DFT results

| formula | system | functional | remark | result |
|---|---|---|---|---|
| O_i near the a-ZrO2/a-Al2O3 interface | interface 2, 4.4 Å into a-ZrO2, charge +2: bonded to 2 O + 1 Zr, charge -2: bonded to 3 Zr | TASK | one site in one model; includes a wider rearrangement of the stack; the defect moves or rebonds away from this site; its depth differs with its charge; the same calculation in HSE06 missed its lab check | transition level above valence band of amorphous ZrO2 (0/-2) 1.12 eV |
| a-ZrO2/a-SiO2 interface with a nearby oxygen vacancy | at a depth of 1.4 Å in amorphous SiO2 from interface 2, with 2 Si and 1 Zr nearest neighbors | r2SCAN | one site in one model; one charge is only metastable; not converged with the cell's size; the same calculation in HSE06 missed its lab check | transition level above valence band of amorphous ZrO2 (0/-1) 4.32 eV |